Computed values

Li4CuBr5 [R3m] by r2SCAN → calculated smallest direct gap 2.054 eV
LiNGeO [R-3] by HSE06 → calculated smallest direct gap 2.998 eV
MgCd3SSe3 [P3m1], -4.5% biaxial strain in the (0001) plane by HSE06 → calculated smallest direct gap 1.816 eV, energy relative to the unstrained cell 32.85 meV/atom, mean in-plane stress, positive in tension -4.280 GPa
PbRuO3 [P21/m], at 4 GPa by vdW-DF2 → calculated smallest direct gap 0.539 eV
C26H8Br2F14N2O4 [P-1], at 1 GPa by mBEEF → calculated smallest direct gap 2.018 eV
Ag3CuS2 [I4_1/a] by AM05 → calculated smallest direct gap 1.051 eV [measured: Ag3CuS2 (jalpaite, I41/amd): optical gap 1.05 eV (optical reflectance)]
SnO2 (tin dioxide) [Pnma] by r2SCAN → calculated smallest direct gap 1.883 eV [measured: SnO2 (P42/mnm): band gap 3.5 eV (n-type electrode)]
Cs2GeTe2 [Ibam] by r2SCAN → calculated smallest direct gap 1.617 eV
BaTiTe3 [P3m1] by GW (G0W0 from PBE) → calculated smallest direct gap 0.869 eV
La6MoO12 [R-3] by evGW0@r²SCAN → calculated smallest direct gap 4.508 eV
ScPb2TaO6 [P4/mmm] by AM05 → calculated smallest direct gap 2.044 eV
NaScO2 [R-3m] by PBEsol+U → calculated smallest direct gap 1.935 eV